Simulation summary

crystal  case  method  remark  result
EtCp adsorbed on Ni/Si-terminated NiSi(111)  -  RPBE//rev-vdW-DF2  the same calculation in rev-vdW-DF2 missed its lab check  formation energy relative to CH4(g) and H2(g) 7.43 eV
a free-standing (011) film of 8 cation layers cut from monoclinic (P21/c) HfO2  with 3 × (O replaced by NH) on each face per 37 Å² cell  PBEsol on r²SCAN+rVV10 geometries  not checked against measurements  surface energy (mean of both faces, relative to the crystal and free NH3 and H2O at 0 K) 2.72 J/m^2; relative energy ΔE with the bulk m-phase (P21/c) and isolated NH3 and H2O at 0 K as reference states 790.7 meV per cation; formation energy per NH replacing one O of the pristine slab, using NH3 and producing H2O (negative if favorable) 0.841 eV
diffusion of the interstitial O along the Σ3 (112)[1-10] symmetric tilt grain boundary in L12 Al3Sc  -  GGA-PBEsol  not checked against measurements  migration barrier along [1-10] 1.21 eV; migration barrier along [11-1] 1.57 eV; minimum migration barrier over directions, relative to the bulk value 0.78 eV; migration barrier in the easiest direction minus the bulk's, plus the segregation energy -0.34 eV
reduced-density amorphous InGaZnO4 (ρ = 4.75 g cm⁻³)  Zn atom (neighbours O at 1.88 and 1.98 Å; H at 1.69 Å; nearest metal In at 2.66 Å; 1.69 Å from the defect) at an O vacancy holding one H (charge -1; as H on metal; the missing O was bonded to 2 In and 1 Zn; nearest metals Zn at 1.8 Å, In at 2.3 Å, In at 2.3 Å, Ga at 3.2 Å and Ga at 3.7 Å)  r²SCAN ΔSCF  not checked against measurements; a learned potential made the glass; metals trap two of the electrons, and in HSE06 such forms are almost never as stable as charge +1; without the cell's charged background, about 0.2 eV higher per unit of positive charge  Zn 2p core-level binding energy shift relative to the Zn average in the defect-free film 0.33 eV